1. Co3 Cu1 Ni1 (space group No. 160), +1.6% [0001] uniaxial strain, lateral dimensions fixed: DFT-PBEsol (remark: doubtful) uniaxial stress (tension positive) 6.149 GPa